DFT results

According to r²SCAN, an O atom (bonded to 3 In and 1 Zn; 3.02 Å from the defect) at interstitial H (charge -1; as H on metal; nearest metals In at 1.9 Å, In at 2.0 Å, Ga at 2.7 Å, Ga at 2.8 Å and Zn at 3.0 Å) in melt-quenched amorphous InGaZnO4 (quench rate 3 K/ps) (remark: not checked against measurements; a learned potential made the glass; usually not the lowest form at this charge; without the cell's charged background, about 0.2 eV higher per unit of positive charge; with the core hole its sign may differ) has a ΔE_B(O 1s, initial state) with respect to the pristine-film O average of 0.05 eV and an initial-state O 1s core-level binding energy shift relative to the same atom in the defect-free structure of -0.23 eV.